DFT results

At the r2SCAN+rVV10 level, P6/mmm TaB2(0001) on P-6m2 InSe(0001) shows a shortest interfacial contact distance of 2.51 Å and a dipole-induced potential shift at the interface of -0.14 eV.